Computed values

Compound, Space group, Method, Lowest optical phonon frequency at Γ (imaginary shown as negative) [cm-1]
Zr2HgAl, P4/mmm, SOGGA, 89.21